First-principles data

Formula, Symmetry, System, Method, Length of the most stretched Ti–O bond at 0% tensile strain [Å]
TiO2, P42/mnm, "rutile-type structure, in tension along [110], other stresses relaxed", r²SCAN, 1.981